Computed values

We ran PBEsol on InPu in P4/mmm and found that its density is 12.49 g/cm3, its ⟨d$_{NN}$⟩ is 3.118 angstrom, its lattice parameter along the a axis is 3.118 angstrom, its c-axis length is 4.906 angstrom and its avg. NN distance at the In site (2 neighbors) is 3.118 angstrom.

We ran DD-RSH-CAM on SeO$_2$ in P4$_2$/mbc (at 4.5 GPa) and found that its calculated smallest valence-to-conduction band gap at the same k-point is 6.316 eV and its median optical transition energy E$_{med}$ is 9.945 eV.

When C7H8P4Te in P21 is calculated with DD-RSH-CAM, the calculated smallest valence-to-conduction band gap at the same k-point is 1.372 eV.

When Hf2InO in P63/mmc is calculated with mBEEF, the enthalpy of formation is -1.29 eV atom⁻¹.